Simulation summary

Crystal	Symmetry	System	Method	Result
Mg2Cd4Se3Te3	P3m1	-2.4% [11-20] uniaxial strain, lateral dimensions fixed	revPBE+D3(BJ)	computed Eg 0.55 eV
Ti2Nb3CN4	Immm	-	DFT (PBEsol)	average DOS within approximately ±0.2 eV of the Fermi level 0.422 states/eV per atom